According to vdW-DF-cx, TiVMn2S8 (P-1) (remark: doubtful: it includes the strain energy of another functional's geometry) has a mixing enthalpy with respect to C2/m TiMnS4 and C2/m VMnS4 of 3.352 meV atom⁻¹.